Simulation summary

heavily S-doped In2O3 (Ia-3) with 2.08% substitution on the O sublattice (9.5×10²⁰ cm⁻³), without spin-orbit coupling, periodic arrangement of neutral dopant atoms, undoped bulk r2SCAN cell dimensions
functional: HSE06 on r2SCAN geometries
remark: not checked against measurements
computed band center of the S p-derived in-gap state above the valence band edge: 0.52 eV
computed sulfur p gap-level bottom, from the VBM: 0.51 eV
computed top of the sulfur p in-gap level with respect to the valence-band top: 0.54 eV
S p gap-state occupancy: 100 %
S-atom weight of the S p gap level: 29 %